{"formula": "zirconium oxide", "sg": "Pnma, No. 62", "xc": "r2SCAN meta-GGA", "shear modulus [GPa]": 46, "Young's modulus [GPa]": 117, "measured": "ZrO2 (baddeleyite, P21/c): shear modulus 97 GPa; ZrO2 (phase not stated): Young's modulus 200 GPa"}
{"formula": "Hf8BaC4O8", "sg": "P-3m1, No. 164", "xc": "r2SCAN meta-GGA", "shear modulus [GPa]": 59, "Young's modulus [GPa]": 148}